crystal & case & theory & remark & result \\
\hline
low-cristobalite SiO$_2$(101) carrying 4.9 single silanol (≡Si–OH) sites per nm² & etch step (*NH)(*O)2SiF + HF(g) + HF(g) → (*NH)(*O)SiF2 + *OH + HF(g) (HF breaking the Si-O back bond, with a second HF as the proton's relay; NH in place of one of the site's O neighbours), periodic slab with a lateral area of 1.63 nm² & r2SCAN+rVV10 & - & Si-F distance at the transition state (a bond that the reaction forms) 1.94 Å; F-H distance at the transition state (a bond that the reaction forms) 1.10 Å; O-H distance at the transition state (a bond that the reaction forms) 1.00 Å; F-H distance at the transition state (a bond that the reaction breaks, shorter of two) 1.18 Å; F-H distance at the transition state (a bond that the reaction breaks, longer of two) 1.61 Å; scissile Si–O bond length in the transition structure 1.78 Å \\
Si$_{0.5}$Ge$_{0.5}$(100)-2×1 with one H saturating the dangling bond of each dimer atom & etch step (*Si)SiF3 + HF(g) → *SiH + SiF4(g) (HF breaking the last Si-Si back bond; once the site has reacted with 2 HF), starting coordination of the Si site: 3 F at 1.58, 1.59, 1.59 Å + 1 Si at 2.33 Å, scissile bond 2.33 Å, A$_{cell}$ = 1.22 nm² & r2SCAN+rVV10 & one random arrangement of the alloy & Si-F distance at the transition state (a bond that the reaction forms) 1.90 Å; Si-H distance at the transition state (a bond that the reaction forms) 1.84 Å; scissile F–H bond length in the transition structure 1.18 Å; scissile Si–Si bond length in the transition-state geometry 2.54 Å; lower bound on the imaginary frequency of the transition state 989 cm⁻¹ \\